Relaxed structures from a DFT study of AlCl3 adsorbed on Al-terminated D023-ZrAl3(110)

They can include metastable forms and reference structures, such as a clean host or a free molecule. Learned potentials proposed many of the starting structures, and made any amorphous part.

A slab (Al67Cl3Zr18), relaxed in rev-vdW-DF2 with the first 48 atoms held:
88
Lattice="12.1265 0 0 -0.2084 12.1247 0 0 0 25" pbc="T T F"
Al 6.063 0 6
Al 0.993 1.01 6
Al 8.05 2.021 6
Al 2.979 3.031 6
Al 10.036 4.042 6
Al 4.966 5.052 6
Al -0.104 6.062 6
Al 6.952 7.073 6
Al 1.882 8.083 6
Al 8.938 9.094 6
Al 3.869 10.104 6
Al 10.925 11.114 6
Al 3.529 0.505 7.417
Zr 10.662 1.439 7.417
Zr 5.437 2.602 7.417
Al 0.444 3.537 7.417
Al 7.502 4.546 7.417
Zr 2.508 5.481 7.417
Zr 9.41 6.644 7.417
Al 4.416 7.579 7.417
Al 11.474 8.588 7.417
Zr 6.481 9.523 7.417
Zr 1.256 10.685 7.417
Al 8.389 11.62 7.417
Al 6.063 0 8.834
Al 0.993 1.01 8.834
Al 8.05 2.021 8.834
Al 2.979 3.031 8.834
Al 10.036 4.042 8.834
Al 4.966 5.052 8.834
Al -0.104 6.062 8.834
Al 6.952 7.073 8.834
Al 1.882 8.083 8.834
Al 8.938 9.094 8.834
Al 3.869 10.104 8.834
Al 10.925 11.114 8.834
Zr 3.451 0.581 10.25
Al 10.584 1.516 10.25
Al 5.515 2.525 10.25
Zr 0.522 3.46 10.25
Zr 7.423 4.623 10.25
Al 2.43 5.558 10.25
Al 9.488 6.567 10.25
Zr 4.495 7.502 10.25
Zr 11.396 8.665 10.25
Al 6.403 9.599 10.25
Al 1.334 10.608 10.25
Zr 8.467 11.543 10.25
Al 6.055 0.004 11.586
Al 8.051 2.023 11.586
Al 10.032 4.038 11.583
Al -0.102 6.062 11.572
Al 1.888 8.086 11.613
Al 3.867 10.096 11.564
Al 1.006 1.021 11.706
Al 2.97 3.025 11.711
Al 4.977 5.072 11.723
Al 6.933 7.056 11.721
Al 8.938 9.093 11.693
Al 10.914 11.096 11.714
Zr 5.453 2.606 13.043
Zr 2.492 5.493 13.046
Zr 9.413 6.625 13.04
Zr 6.465 9.537 13.048
Zr 10.667 1.435 13.058
Zr 1.276 10.68 13.08
Al 3.476 0.596 13.362
Al 0.501 3.486 13.392
Al 7.434 4.612 13.422
Al 4.442 7.547 13.426
Al 11.411 8.648 13.384
Al 8.468 11.542 13.451
Al 6.073 0.02 14.238
Al 8.056 2.02 14.241
Al 10.032 4.027 14.236
Al 12.008 6.036 14.214
Al 3.896 10.16 14.207
Al 1.854 8.034 14.369
Al 0.997 1.05 14.501
Al 2.976 3.035 14.519
Al 4.964 5.08 14.542
Al 6.928 7.064 14.541
Al 8.923 9.06 14.478
Al 10.932 11.144 14.639
Al 1.347 10.531 15.931
Cl 1.716 8.367 16.724
Cl 11.331 10.772 16.932
Cl 2.583 11.702 17.265

A slab (Al67Cl3Zr18), relaxed in rev-vdW-DF2 with the first 48 atoms held:
88
Lattice="12.1265 0 0 -0.2084 12.1247 0 0 0 25" pbc="T T F"
Al 6.063 0 6
Al 0.993 1.01 6
Al 8.05 2.021 6
Al 2.979 3.031 6
Al 10.036 4.042 6
Al 4.966 5.052 6
Al -0.104 6.062 6
Al 6.952 7.073 6
Al 1.882 8.083 6
Al 8.938 9.094 6
Al 3.869 10.104 6
Al 10.925 11.114 6
Al 3.529 0.505 7.417
Zr 10.662 1.439 7.417
Zr 5.437 2.602 7.417
Al 0.444 3.537 7.417
Al 7.502 4.546 7.417
Zr 2.508 5.481 7.417
Zr 9.41 6.644 7.417
Al 4.416 7.579 7.417
Al 11.474 8.588 7.417
Zr 6.481 9.523 7.417
Zr 1.256 10.685 7.417
Al 8.389 11.62 7.417
Al 6.063 0 8.834
Al 0.993 1.01 8.834
Al 8.05 2.021 8.834
Al 2.979 3.031 8.834
Al 10.036 4.042 8.834
Al 4.966 5.052 8.834
Al -0.104 6.062 8.834
Al 6.952 7.073 8.834
Al 1.882 8.083 8.834
Al 8.938 9.094 8.834
Al 3.869 10.104 8.834
Al 10.925 11.114 8.834
Zr 3.451 0.581 10.25
Al 10.584 1.516 10.25
Al 5.515 2.525 10.25
Zr 0.522 3.46 10.25
Zr 7.423 4.623 10.25
Al 2.43 5.558 10.25
Al 9.488 6.567 10.25
Zr 4.495 7.502 10.25
Zr 11.396 8.665 10.25
Al 6.403 9.599 10.25
Al 1.334 10.608 10.25
Zr 8.467 11.543 10.25
Al 6.071 0.001 11.564
Al 8.047 2.015 11.612
Al 10.036 4.039 11.572
Al -0.1 6.066 11.583
Al 1.879 8.082 11.586
Al 3.865 10.111 11.586
Al 0.999 1.02 11.711
Al 2.97 3.019 11.706
Al 4.984 5.062 11.714
Al 6.952 7.073 11.693
Al 8.956 9.114 11.722
Al 10.905 11.102 11.723
Zr 10.65 1.456 13.046
Zr 9.429 6.64 13.04
Zr 6.466 9.539 13.048
Zr 1.253 10.669 13.043
Zr 5.443 2.581 13.081
Zr 2.514 5.477 13.058
Al 3.437 0.556 13.363
Al 0.497 3.481 13.393
Al 7.439 4.607 13.385
Al 11.407 8.654 13.423
Al 8.423 11.595 13.425
Al 4.496 7.502 13.451
Al 10.063 4.056 14.214
Al -0.089 6.067 14.236
Al 1.884 8.077 14.241
Al 3.85 10.095 14.239
Al 5.801 12.098 14.206
Al 8.097 2.051 14.369
Al 0.989 1.014 14.519
Al 2.94 3.028 14.5
Al 6.987 7.09 14.477
Al 8.947 9.118 14.54
Al 10.898 11.116 14.542
Al 4.936 5.046 14.638
Al 5.596 2.517 15.933
Cl 7.771 2.189 16.723
Cl 5.321 4.652 16.934
Cl 4.459 1.256 17.273

A slab (Al67Cl3Zr18), relaxed in rev-vdW-DF2 with the first 48 atoms held:
88
Lattice="12.1265 0 0 -0.2084 12.1247 0 0 0 25" pbc="T T F"
Al 6.063 0 6
Al 0.993 1.01 6
Al 8.05 2.021 6
Al 2.979 3.031 6
Al 10.036 4.042 6
Al 4.966 5.052 6
Al -0.104 6.062 6
Al 6.952 7.073 6
Al 1.882 8.083 6
Al 8.938 9.094 6
Al 3.869 10.104 6
Al 10.925 11.114 6
Al 3.529 0.505 7.417
Zr 10.662 1.439 7.417
Zr 5.437 2.602 7.417
Al 0.444 3.537 7.417
Al 7.502 4.546 7.417
Zr 2.508 5.481 7.417
Zr 9.41 6.644 7.417
Al 4.416 7.579 7.417
Al 11.474 8.588 7.417
Zr 6.481 9.523 7.417
Zr 1.256 10.685 7.417
Al 8.389 11.62 7.417
Al 6.063 0 8.834
Al 0.993 1.01 8.834
Al 8.05 2.021 8.834
Al 2.979 3.031 8.834
Al 10.036 4.042 8.834
Al 4.966 5.052 8.834
Al -0.104 6.062 8.834
Al 6.952 7.073 8.834
Al 1.882 8.083 8.834
Al 8.938 9.094 8.834
Al 3.869 10.104 8.834
Al 10.925 11.114 8.834
Zr 3.451 0.581 10.25
Al 10.584 1.516 10.25
Al 5.515 2.525 10.25
Zr 0.522 3.46 10.25
Zr 7.423 4.623 10.25
Al 2.43 5.558 10.25
Al 9.488 6.567 10.25
Zr 4.495 7.502 10.25
Zr 11.396 8.665 10.25
Al 6.403 9.599 10.25
Al 1.334 10.608 10.25
Zr 8.467 11.543 10.25
Al 8.053 2.017 11.588
Al 10.039 4.046 11.588
Al 12.019 6.059 11.585
Al 1.885 8.087 11.585
Al 3.869 10.113 11.602
Al 5.847 12.122 11.559
Al 1.016 1.026 11.724
Al 2.961 3.01 11.723
Al 4.96 5.044 11.678
Al 6.941 7.06 11.703
Al 8.954 9.108 11.712
Al 10.928 11.113 11.697
Zr 10.663 1.462 13.039
Zr 5.452 2.577 13.043
Zr 2.484 5.486 13.038
Zr 9.408 6.654 13.072
Zr 6.471 9.528 13.066
Zr 1.275 10.672 13.052
Al 3.495 0.534 13.426
Al 0.507 3.477 13.415
Al 7.433 4.6 13.408
Al 4.475 7.507 13.362
Al 8.488 11.55 13.351
Al 11.407 8.663 13.452
Al 6.116 0.014 14.193
Al 8.067 2.02 14.24
Al 10.035 4.052 14.243
Al 12.012 6.067 14.24
Al 1.87 8.076 14.232
Al 3.842 10.087 14.345
Al 4.926 5.019 14.444
Al 1.021 1.022 14.543
Al 2.967 3.008 14.542
Al 10.946 11.143 14.486
Al 6.986 7.027 14.574
Al 8.944 9.118 14.605
Al 6.317 9.413 15.863
Cl 6.343 7.247 16.846
Cl 4.434 10.155 16.859
Cl 8.196 10.009 16.961

A slab (Al67Cl3Zr18), relaxed in rev-vdW-DF2 with the first 48 atoms held:
88
Lattice="12.1265 0 0 -0.2084 12.1247 0 0 0 25" pbc="T T F"
Al 6.063 0 6
Al 0.993 1.01 6
Al 8.05 2.021 6
Al 2.979 3.031 6
Al 10.036 4.042 6
Al 4.966 5.052 6
Al -0.104 6.062 6
Al 6.952 7.073 6
Al 1.882 8.083 6
Al 8.938 9.094 6
Al 3.869 10.104 6
Al 10.925 11.114 6
Al 3.529 0.505 7.417
Zr 10.662 1.439 7.417
Zr 5.437 2.602 7.417
Al 0.444 3.537 7.417
Al 7.502 4.546 7.417
Zr 2.508 5.481 7.417
Zr 9.41 6.644 7.417
Al 4.416 7.579 7.417
Al 11.474 8.588 7.417
Zr 6.481 9.523 7.417
Zr 1.256 10.685 7.417
Al 8.389 11.62 7.417
Al 6.063 0 8.834
Al 0.993 1.01 8.834
Al 8.05 2.021 8.834
Al 2.979 3.031 8.834
Al 10.036 4.042 8.834
Al 4.966 5.052 8.834
Al -0.104 6.062 8.834
Al 6.952 7.073 8.834
Al 1.882 8.083 8.834
Al 8.938 9.094 8.834
Al 3.869 10.104 8.834
Al 10.925 11.114 8.834
Zr 3.451 0.581 10.25
Al 10.584 1.516 10.25
Al 5.515 2.525 10.25
Zr 0.522 3.46 10.25
Zr 7.423 4.623 10.25
Al 2.43 5.558 10.25
Al 9.488 6.567 10.25
Zr 4.495 7.502 10.25
Zr 11.396 8.665 10.25
Al 6.403 9.599 10.25
Al 1.334 10.608 10.25
Zr 8.467 11.543 10.25
Al 6.072 0 11.604
Al 8.047 2.013 11.559
Al 10.031 4.045 11.588
Al -0.1 6.065 11.588
Al 1.878 8.079 11.585
Al 3.872 10.106 11.584
Al 0.986 1.005 11.678
Al 2.967 3.02 11.703
Al 4.979 5.067 11.712
Al 6.951 7.076 11.697
Al 8.953 9.116 11.724
Al 10.904 11.096 11.723
Zr 10.637 1.454 13.043
Zr 9.432 6.646 13.039
Zr 1.262 10.662 13.037
Zr 5.443 2.592 13.066
Zr 2.519 5.48 13.072
Zr 6.467 9.542 13.052
Al 3.457 0.561 13.362
Al 0.5 3.47 13.409
Al 7.431 4.643 13.351
Al 11.412 8.651 13.416
Al 8.418 11.588 13.425
Al 4.493 7.513 13.451
Al 8.063 2.074 14.192
Al 10.035 4.06 14.24
Al -0.093 6.062 14.243
Al 1.887 8.073 14.24
Al 3.861 10.092 14.232
Al 5.838 12.098 14.349
Al 0.961 0.97 14.444
Al 6.98 7.095 14.486
Al 8.949 9.123 14.542
Al 10.902 11.102 14.541
Al 2.932 3.064 14.575
Al 4.991 5.059 14.602
Al 5.333 2.441 15.864
Cl 3.166 2.429 16.847
Cl 6.101 0.566 16.857
Cl 5.894 4.33 16.964

A slab (Al67Cl3Zr18), relaxed in rev-vdW-DF2 with the first 48 atoms held:
88
Lattice="12.1265 0 0 -0.2084 12.1247 0 0 0 25" pbc="T T F"
Al 6.063 0 6
Al 0.993 1.01 6
Al 8.05 2.021 6
Al 2.979 3.031 6
Al 10.036 4.042 6
Al 4.966 5.052 6
Al -0.104 6.062 6
Al 6.952 7.073 6
Al 1.882 8.083 6
Al 8.938 9.094 6
Al 3.869 10.104 6
Al 10.925 11.114 6
Al 3.529 0.505 7.417
Zr 10.662 1.439 7.417
Zr 5.437 2.602 7.417
Al 0.444 3.537 7.417
Al 7.502 4.546 7.417
Zr 2.508 5.481 7.417
Zr 9.41 6.644 7.417
Al 4.416 7.579 7.417
Al 11.474 8.588 7.417
Zr 6.481 9.523 7.417
Zr 1.256 10.685 7.417
Al 8.389 11.62 7.417
Al 6.063 0 8.834
Al 0.993 1.01 8.834
Al 8.05 2.021 8.834
Al 2.979 3.031 8.834
Al 10.036 4.042 8.834
Al 4.966 5.052 8.834
Al -0.104 6.062 8.834
Al 6.952 7.073 8.834
Al 1.882 8.083 8.834
Al 8.938 9.094 8.834
Al 3.869 10.104 8.834
Al 10.925 11.114 8.834
Zr 3.451 0.581 10.25
Al 10.584 1.516 10.25
Al 5.515 2.525 10.25
Zr 0.522 3.46 10.25
Zr 7.423 4.623 10.25
Al 2.43 5.558 10.25
Al 9.488 6.567 10.25
Zr 4.495 7.502 10.25
Zr 11.396 8.665 10.25
Al 6.403 9.599 10.25
Al 1.334 10.608 10.25
Zr 8.467 11.543 10.25
Al 6.061 -0.001 11.586
Al 8.046 2.029 11.586
Al 10.044 4.043 11.564
Al 12.02 6.057 11.612
Al 1.882 8.081 11.572
Al 3.872 10.108 11.583
Al 1.011 1.031 11.722
Al 2.96 3.019 11.723
Al 4.972 5.062 11.711
Al 6.942 7.06 11.706
Al 8.956 9.104 11.713
Al 10.925 11.114 11.693
Zr 10.648 1.455 13.049
Zr 5.434 2.586 13.043
Zr 2.496 5.497 13.046
Zr 1.275 10.681 13.04
Zr 9.416 6.623 13.08
Zr 6.486 9.518 13.058
Al 3.462 0.571 13.423
Al 0.477 3.511 13.424
Al 7.41 4.597 13.362
Al 4.469 7.522 13.393
Al 11.413 8.648 13.386
Al 8.469 11.543 13.451
Al 8.031 2.01 14.238
Al 9.982 4.013 14.207
Al 1.909 8.097 14.213
Al 3.884 10.108 14.236
Al 5.857 12.118 14.24
Al -0.056 6.092 14.369
Al 1.002 1.035 14.541
Al 2.952 3.034 14.542
Al 4.963 5.055 14.519
Al 6.913 7.068 14.5
Al 10.959 11.13 14.478
Al 8.909 9.087 14.638
Al 9.569 6.559 15.93
Cl 11.74 6.229 16.724
Cl 9.292 8.695 16.933
Cl 8.424 5.3 17.265
